crystal & space group & system & theory & remark & result \\
\hline
CH$_2$NH on (010)-oriented NiSi with a mixed Ni/Si terminating layer (crystal axes chosen so that b < a < c) & - & - & r²SCAN+rVV10//rev-vdW-DF2 & the same calculation in rev-vdW-DF2 missed its lab check & adsorption energy ΔE$_{ads}$ (exothermic negative) -2.87 eV; formation energy E$_f$ with respect to gaseous CH$_4$, NH$_3$ and H$_2$ -0.19 eV \\
In-Ga-O in the amorphous phase (In:Ga at. ratio 1:1) & - & O atom (bonded to 4 In; 2.77 Å from the defect) at an O vacancy holding two H (charge +2; as one H on metal and a hydroxyl; the missing O was bonded to 1 In and 2 Ga; nearest metals Ga at 1.6 Å, In at 2.1 Å, Ga at 2.7 Å, Ga at 3.0 Å and In at 3.2 Å) & LAK on r²SCAN geometries & such values missed their lab check; a learned potential made the glass; the sign means little, as η is near 1 & nuclear quadrupole coupling constant C_Q of ¹⁷O 1.88 MHz \\
dried amorphous SiO$_2$ with strained, exposed Si sites and 1.4 free OH/nm² & - & band of the bend of OH bonded to Si (mixed with the Si-O stretch of OH bonded to Si; one mode per cell) at the reacting site before the step O-H* + SiMe3(NMe2) → O-SiMe3* + HNMe2, 1.5 nm² cell & DFT-PBEsol & not checked against measurements; one small patch, and a learned potential made the glass; rough, from few k-points & I$_{IR}$ per cell (in-plane, x + y) 280 km/mol \\
amorphous InGaZnO4 & - & In atom (neighbours O at 2.07, 2.12, 2.15 and 2.28 Å; H at 1.89 Å; nearest metal Ga at 3.14 Å; 1.89 Å from the defect) at interstitial H (charge -1; as H on metal; nearest metals In at 1.9 Å, In at 2.0 Å, Ga at 3.2 Å, Ga at 3.3 Å and Ga at 3.4 Å) & LAK on r²SCAN geometries & such values missed their lab check, which had only other elements; a learned potential made the glass; usually not the lowest form at this charge; includes a lasting rearrangement of the glass; the sign means little, as η is near 1 & ¹¹⁵In NQCC (C_Q) -169 MHz; asymmetry parameter of the nuclear quadrupole interaction 0.95 \\
F adsorbed on clean Si(100)-p(2×2) with tilted dimers, 6.8 atoms/nm² & - & reaction 1/2 F2(g) → F(surface), 1.18 nm² cell & RPBE//r²SCAN+rVV10 & r2SCAN+rVV10 missed its lab check on metals & average reaction energy from zero to this coverage -4.38 eV; average reaction energy from 5.1 per nm² to this coverage -4.39 eV \\
an isolated pair of neutral Tc and La atoms & - & lowest electronic state found, spin-unrestricted & scalar-relativistic r²SCAN & - & S² expectation value at an internuclear distance of 0.8 Å 2.01; S² expectation value at an internuclear distance of 0.9 Å 0.75; S² expectation value at an internuclear distance of 1 Å 0.00; S² expectation value at an internuclear distance of 1.1 Å 0.00; S² expectation value at an internuclear distance of 1.2 Å 0.00; S² expectation value at an internuclear distance of 1.3 Å 0.00 \\
a 5-layer stack of InSe in AbbA BccB CaaC AbbA BccB stacking & - & sites lettered from the bottom, anions in capitals & DFT (LDA) & not checked against measurements & valence band edge E$_v$ relative to the vacuum above the top surface -5.512 eV; energy of the conduction band bottom with the top-side vacuum level set to zero -4.920 eV \\
the gas-phase reaction SeMe(iPr) → SeMe + iPr & - & - & a collision-limit estimate on r²SCAN-D4//PBE0-D3(BJ) & not checked against measurements & common logarithm of an upper bound on the high-pressure-limit rate constant in s⁻¹ at 200 °C -6.0; common logarithm of an upper bound on the high-pressure-limit rate constant in s⁻¹ at 300 °C -1.6; common logarithm of an upper bound on the high-pressure-limit rate constant in s⁻¹ at 400 °C 1.4 \\
corundum (alumina) & - & interstitial Ag, in the growth that favours it most, with chemical potentials relative to the elements of 0 eV for Ag & r²SCAN with HSE06 band edges & a lower state may be missing; not checked against measurements & energy of formation for net charge 0 with the electron chemical potential at the VBM 12.30 eV; energy of formation for net charge -1 with the electron chemical potential at the VBM 18.69 eV; energy of formation for net charge -2 with the electron chemical potential at the VBM 27.20 eV; energy of formation for net charge -3 with the electron chemical potential at the VBM 35.53 eV \\
beta-silicon nitride & P6$_3$/m, No. 176 & N antisite on the Si site, net spin 1 μB at charge 0 and 0 μB at charge -1, in a metastable form at charge -1 & DFT-r2SCAN & such barriers missed their lab check, and real ones can be far lower & Marcus activation energy for electron capture by the defect in charge state 0 2.17 eV; nonradiative hole capture barrier in the Marcus approximation, charge state -1 before capture 0.48 eV \\
the reaction RhO(Cp)* → RhO* + (Cp)* on Rh(211) & - & - & r²SCAN+rVV10//rev-vdW-DF2 & this method puts whole depositions too far uphill; a bond is so stretched that an adsorbate may be little more than its pieces; the slab's lower magnetic state isn't used & surface reaction energy ΔE, each adsorbate in its own cell -0.03 eV \\
dissociation of ClNO into NCl and O in the gas phase & - & - & r²SCAN-D4//ωB97X-D3(BJ) & not checked against measurements & bond strength (BDE, 0 K) 5.35 eV \\
Ir(CH2CHCH2)3 adsorbed on Si-terminated IrSi(011) (axes b < a < c) & - & - & detailed balance with unit sticking on optB88-vdW//rev-vdW-DF2 & the same calculation in rev-vdW-DF2 missed its lab check on binding energies & log10 of the thermal desorption rate constant k$_{des}$ in s⁻¹ at 200 °C -5.9; log10 of the thermal desorption rate constant k$_{des}$ in s⁻¹ at 300 °C -1.6; log10 of the thermal desorption rate constant k$_{des}$ in s⁻¹ at 400 °C 1.3 \\
added Sn atom in a-Ti$_{42}$Si$_8$N$_{50}$ & - & relaxed from the largest voids, mean over sites & DFT-r2SCAN & this method missed its lab check; a learned potential made the glass; the glass settled further at some sites; single hops understate the barrier to diffusion & lowest barrier for a single hop 2.98 eV; E$_{sol}$(TS) of the lowest-barrier hop, ref. bulk Sn 3.80 eV \\
cubic strontium titanate & - & interstitial C & r²SCAN with HSE06 band edges & the perfect host is probably unstable at 0 K; a lower state may be missing; a charge may not be stable; the host's gap is unsure & (-/2-) defect level above the top of the valence band 3.18 eV; (-/2-) defect level below the bottom of the conduction band 0.15 eV \\
indium arsenide & F$\bar{4}$3m, No. 216 & carbon replacing arsenic at the intrinsic stacking fault on the (111) plane, charge -1 & DFT-r2SCAN & - & Bader charge of C at the site nearest the fault plane -1.36 e; d$_{min}$(C–X) at the site nearest the fault plane, X = any neighboring atom 2.238 Å; Q$_{Bader}$(C), far from the fault -1.36 e; nearest-neighbor distance of C far from the fault 2.236 Å \\
Ge(SiH$_3$)(OH)$_2$-SiH$_3$ + HO$_2$⁻ reaction in aqueous solution (Ge–Si bond oxidation, SiGe cluster model) & - & no further explicit waters, etchant at 1 mol/L, multistep oxidation & r²SCAN-D4/SMD//B3LYP-D4 & this method missed its lab check; no saddle was found, so a constrained structure stands in for it; with so few waters the separated reactants lie too high, so the etchant seems too reactive & ΔG of TS2 vs. separated reactants (Ge–Si cleavage, 25 °C) -26.3 kJ mol⁻¹ \\
isolated slab of 4 cation layers cleaved from bulk rutile GeO$_2$ (P42/mnm) along the (100) plane & - & bare & HSE06 on r²SCAN+rVV10 geometries & not checked against measurements & E$_{surf}$ (mean of both faces) 1.04 J m-2; energy relative to bulk rutile (P42/mnm) 409.3 meV per cation; absolute difference in E$_{vac}$ between the top and bottom surfaces 0.00 eV \\
antipolar orthorhombic (Pbca) Hf0.5Zr0.5O2 with Si on 6.25% of the cation sites and uncompensated vacancies on 3.12% of the O sites & - & stress-free, one quasi-random Hf15Zr15Si2O62 cell & HSE06 on r²SCAN+rVV10 geometries & not checked against measurements; the polar phase is strongly distorted & E − E_Pca2_1 35.4 meV per formula unit \\
the gas-phase oxidative addition RhH(CO)3 + H2O → RhH2(OH)(CO)3 & - & - & transition-state theory with Eckart tunneling on r²SCAN-D4//ωB97X-D3(BJ) & the same calculation in ωB97M-V missed its lab check on rates; may be far slower at low pressure & log₁₀ of the second-order rate constant (cm³ molecule⁻¹ s⁻¹) in the infinite-pressure limit at 100 °C -31.9; log₁₀ of the second-order rate constant (cm³ molecule⁻¹ s⁻¹) in the infinite-pressure limit at 200 °C -28.0; log₁₀ of the second-order rate constant (cm³ molecule⁻¹ s⁻¹) in the infinite-pressure limit at 300 °C -25.4; log₁₀ of the second-order rate constant (cm³ molecule⁻¹ s⁻¹) in the infinite-pressure limit at 400 °C -23.5 \\
rutile SnO2 & P42/mnm & vacancy of O, charge +1, spin 1/2, about C2v symmetry, nucleus: Sn with 6 O at 2.05 to 2.09 Å, 3.7 Å from the atom with the most spin, mean of 4 alike & DFT-HSE06 & the isotropic part lacks core polarization & A(¹¹⁹Sn) principal value (smallest in magnitude) -235 MHz; ¹¹⁹Sn hyperfine A-tensor eigenvalue with the second-largest absolute value -235 MHz; A(¹¹⁹Sn) principal value (largest in magnitude) -245 MHz \\
MnP-type rhodium silicide & - & (011) top surface, current in that plane and perpendicular to [100], single crystal with fully diffuse surfaces & r²SCAN + a Boltzmann size-effect model & not checked against measurements; its bulk resistivity comes from a calculation that missed its lab check & thin-film resistivity at 295 K and 5 nm thickness 96.9 μΩ-cm; thin-film resistivity at 295 K and 10 nm thickness 78.4 μΩ-cm; thin-film resistivity at 295 K and 20 nm thickness 68.8 μΩ-cm \\
rutile TiO$_2$ & - & (100) film strained 50% of the way to the lattice of SnO2, space group Pnn2, the ideal rutile cell's axes & DFT (LDA) & not checked against measurements; the cell is polar, so this may be a frozen ferroelectric's response; undoped rutile TiO2 comes out much too soft & ionic polarisation using formal charges 31.8 μC/cm² \\
a-InGaZnO (In:Ga:Zn = 5:1:3) & - & O vacancy (charge +1; the missing O was bonded to 4 In; nearest metals In at 2.0 Å, In at 2.4 Å, In at 2.6 Å, In at 2.6 Å and Zn at 3.3 Å) & DFT-r2SCAN & not checked against measurements; a learned potential made the glass; it may ionize in a larger cell & overall ESR hyperfine broadening from In, Ga and H nuclei (standard deviation σ) 371.5 mT; overall ESR hyperfine broadening from In, Ga and H nuclei (standard deviation σ, single dominant nucleus excluded) 28.5 mT; participation ratio P of the spin distribution (~170-atom cell, whole cell = 1) 0.049 \\